IrAl (Pm-3m), Cd on Al's site by PBEsol on r2SCAN geometries (remark: not checked against measurements) -> solution energy (against bulk Cd and bulk Al) 2.35 eV
Ta2N (P-31m), Cr on Ta's site, rich limits set by the pure elements or spontaneous vacancies, ignoring other compounds by PBEsol on r2SCAN geometries (remark: not checked against measurements) -> solution energy (Ta-rich, Cr from bulk Cr) 1.51 eV, solution energy (N-rich, Cr from bulk Cr) -0.07 eV
Ta2AlC (P63/mmc), F trapped at a vacancy of Ta, F next to 3 Al and 1 Ta, including the vacancy's formation, F taken from HF with release of H2, removed Ta referred to the pure element by RPBE on rescaled r2SCAN geometries (remark: not checked against measurements) -> solution energy (without zero-point energy) 3.12 eV, solution energy (with zero-point energy from r2SCAN) 3.06 eV
ZrB2 (P6/mmm), one Cl atom captured by the B monovacancy, Cl next to 3 B and 6 Zr, including the vacancy's formation, Cl taken from Cl2 gas, removed B referred to the pure element by PBEsol on rescaled r2SCAN geometries (remark: not checked against measurements) -> solution energy (without zero-point energy) 7.33 eV, solution energy (with zero-point energy from r2SCAN) 7.35 eV
amorphous TiSi2O6, one triplet O2 molecule, at one cell's lowest site, centred 3.11 Å from the nearest atom of the undisturbed glass, closest contact O to O 3.11 Å by r2SCAN on r2SCAN+rVV10 geometries (remark: not checked against measurements; a learned potential made the glass; the search can miss sites where the gas takes an electron or reacts) -> solution energy (from the free gas, negative if bound) -0.13 eV
Pd2Si (P-62m), Nb on Pd's site, the lowest of the inequivalent sites, rich limits set by the pure elements or spontaneous vacancies, ignoring other compounds by RPBE on r2SCAN geometries (remark: not checked against measurements) -> solution energy (Pd-rich, Nb from bulk Nb) 0.83 eV, solution energy (Si-rich, Nb from bulk Nb) -0.16 eV
W2N (I41/amd), substitutional zirconium impurity at the tungsten site (Zr(W)) by PBEsol on r2SCAN geometries (remark: not checked against measurements; the host's order may not be its lowest) -> solution energy (against bulk Zr and bulk W) -2.21 eV
one extra Ti atom in porous carbon-doped silicon oxide (SiCOH) with two methyl groups for each three Si, charge +2, Fermi level at mid-gap, mean over cells' lowest sites by DD-PBE0 on r2SCAN geometries (remark: not checked against measurements; the glass is a bond-switching model) -> solution energy (against a free Ti atom) -3.95 eV